Simulation summary

Formula; System; Functional; Remark; Result
near-interface Si vacancy in SiO2/Si(111); 7.8 Å into the Si from interface 2, at a site bonded to 4 Si; TASK; "one site in one model; one charge is only metastable; a nearby site is lower; a lower state of another sort isn't counted; the same calculation in HSE06 missed its lab check"; transition level above valence band of Si (+1/0) -0.23 eV
interstitial Ir atom in organosilicate glass (SiCOH) with one methyl per three Si atoms; charge 0, mean over cells; r2SCAN+rVV10 on r2SCAN geometries; "not checked against measurements; the glass is a bond-switching model; a lower path may be missing"; barrier to migrate 10 Å from its lowest site 2.34 eV
the reaction Al(CH3)2Cl* → Al(CH3)2* + Cl* on Al-terminated Al3Ta(110) precovered with 3.6 N(CH3)2 per nm²; 1.4 nm² cell; harmonic transition-state theory on RPBE//rev-vdW-DF2; "the layer rearranges into a higher form than its reference, and a lower one may exist; may be too fast, as any rise to the separated fragments isn't counted; the reactant is unbound in this method, so this means little"; "log10 of the forward rate constant in s⁻¹ (200 °C) 9.0; log10 of the forward rate constant in s⁻¹ (300 °C) 9.8; log10 of the forward rate constant in s⁻¹ (400 °C) 10.4"
Hf on Mo's site in a stack of monoclinic HfO2(010) between Mo(110) electrodes with 5.6 more O per nm²; in the electrode's outer plane at interface 1, at a site bonded to 9 Mo + 2 O, 9.4×10¹³ per cm²; DFT-r2SCAN; "one site in one model; not checked against measurements"; formation energy at the electrode's Fermi level (against hcp Hf and bcc Mo) -1.85 eV
reaction SiH3Cl* → SiH3* + Cl* on Si-terminated MnP-type RhSi(011) (axes b < a < c) precovered with 4.4 PF3 per nm²; 1.58 nm² cell; harmonic transition-state theory on rev-vdW-DF2; "this method missed its lab check on clean surfaces' barriers; an adsorbed state may be short-lived"; "log10 of the forward rate constant in s⁻¹ (200 °C) -3.5; log10 of the forward rate constant in s⁻¹ (300 °C) -1.0; log10 of the forward rate constant in s⁻¹ (400 °C) 0.8"
gaseous Rh(SiH3)(CO)3; name: tricarbonyl(silyl)rhodium; binary-encounter-Bethe (BEB) theory on G0W0 levels//ωB97X-D3(BJ); not checked against measurements; "electron-impact ionization rate coefficient (Maxwellian electrons, kT = 2 eV) 6.8e-16 m³/s; electron-impact ionization rate coefficient (Maxwellian electrons, kT = 3 eV) 4.8e-15 m³/s; electron-impact ionization rate coefficient (Maxwellian electrons, kT = 5 eV) 2.8e-14 m³/s; electron-impact ionization rate coefficient (Maxwellian electrons, kT = 10 eV) 1.4e-13 m³/s"
aqueous protolytic equilibrium [Pt(C2H8N2)(H2O)2]²⁺ ⇄ [Pt(C2H8N2)(OH)(H2O)]⁺ + H⁺; ligand, in any protonation state: ethylenediamine; r2SCAN-D4/SMD//B3LYP-D4 with 12 explicit outer waters; "the same calculation in ωB97M-V/SMD missed its lab check; the method's mean absolute error on like measurements is 2.6 log units"; pKa at 25 °C 3.2
near-interface H interstitial in Al2O3/Ge(001); 7.0 Å into the Ge from interface 2, the lower (001) face of Ge against Al2O3, bonded to 2 Ge at charge +1, bonded to 1 Ge at charge -1; HISS; "one site in one model; the same calculation in HSE06 missed its lab check"; effective correlation energy U (charge 0) -0.41 eV
amorphous In-Ga oxide (In:Ga = 1:5); "O atom (neighbours Ga at 1.87 Å (which has 3 O), Ga at 1.89 Å (5 O), In at 2.03 Å (5 O); 2.7 Å from the defect) at an O vacancy holding two H (charge 0; as two H on metals; the missing O was bonded to 3 Ga; nearest metals Ga at 1.9 Å, Ga at 1.9 Å, Ga at 2.1 Å, Ga at 3.1 Å and Ga at 3.6 Å)"; HSE06 ΔSCF on r2SCAN geometries; "not checked against measurements; a learned potential made the glass"; core-level O 1s binding-energy shift (relative to its element's mean in the defect-free film) -0.41 eV
pristine (10-10) face of GaN; ordered monolayer of the sulfonic acid C8H18O3S (R-SO3H → RSO3* + H*, R = octyl, H* on a surface anion), 3.04 molecules per nm², 1 per cell; BEEF-vdW on rev-vdW-DF2 geometries; not checked against measurements; reaction energy per molecule (from the uncoated surface and the gas, negative if favourable) -4.09 eV
bulk InN (P63mc) in which tellurium occupies 6.25% of the nitrogen positions (impurity density 2.0×10²¹ cm⁻³); periodic array of neutral dopants, at the undoped r2SCAN lattice, no spin-orbit coupling; LAK on r2SCAN geometries; the same calculation in HSE06 missed its lab check; "Fermi level above the valence band edge 2.020 eV; rise of the absorption edge 1.931 eV; optical effective mass of the electrons 0.573 m_e; unscreened plasma energy 2.20 eV"
the aqueous cleavage of the Si-O bond of Si(OSiH3)3-OH (a cluster model of SiO2) by water (helped by acetic acid); 3 further explicit waters, etchant at 1 mol/L, associative path; LC-ωPBE-D3(BJ)/SMD//B3LYP-D4; "this method missed its lab check; the change with temperature is unreliable"; log10 of the Eyring rate per bond in s⁻¹ (80 °C, 1 mol/L of etchant) 1.2